Calculated properties

Compound & Case & Method & Remark & Result \\
\hline
rutile-type TiO$_2$–HfO$_2$ superlattice with (100) interfaces & 1 and 1 cation planes in turn, stress-free, space group Cmm2, the ideal rutile cell's axes & DFT-PBEsol & the same calculation in PBEsol on the r2SCAN+rVV10 structure missed its lab check; its symmetry isn't settled & optical dielectric constant along the a axis 5.57; high-frequency dielectric constant along b 5.57; optical-frequency dielectric constant for E ∥ c 5.88 \\
gas-phase reaction SiH3(NiPr2) + NH3 → SiH2(NH2)(NiPr2) + H2 & - & PBE0-D3(BJ) & - & magnitude of the imaginary vibrational frequency at the first-order saddle point 1347 cm^-1; breaking N-H bond length in the transition state 1.209 angstrom; breaking Si-H bond length in the transition state 1.894 angstrom; length of the incipient H-H bond at the saddle point 1.131 angstrom; forming Si-N bond length in the transition state 1.885 angstrom \\
calcium- and niobium-codoped wurtzite GaN, with 33.3% and 16.7% of cation sites occupied, respectively & stress-free, one quasi-random Ga24Ca16Nb8N48 cell & r2SCAN+rVV10 & - & volume per cation 27.62 Å3; unit-cell c/a ratio 1.532; average internal cell parameter u, in units of c 0.3902 \\
reaction Ir(cyclo[CCH2CH2CHCHCH2CH2CH])(EtCp)* → Ir(EtCp)* + cyclo[CCH2CH2CHCHCH2CH2CH]* on Ir(211) & - & optB88-vdW//rev-vdW-DF2 & the same calculation in rev-vdW-DF2 missed its lab check; the barrier may be far too high, as the path may not begin at the reactant's lowest pose; only an estimate, as no saddle converged & transition-state energy relative to the adsorbed reactant 1.87 eV \\